Within HSE06-D3(BJ)//r2SCAN+rVV10, the reaction Zr* + 4 F* + 3 SiH4(g) → Zr vacancy + ZrH3F(g) + 3 SiH3F(g) at a top Zr atom (originally bonded to 6 F; already out on the surface, 6.4 Å from its lattice site) on fluorinated (-111)-oriented slab of monoclinic ZrO2 with 18.0 × 10¹⁴ fluorine atoms per cm² (rebuilt surface structure, A_cell = 1.33 nm²) (remark: r2SCAN+rVV10 missed its lab check on which materials etch; the surface has many rebuilt forms, and lower ones may exist; the surface is metastable, as it has a lower form) is found to have an overall reaction energy per removed atom of 6.01 eV.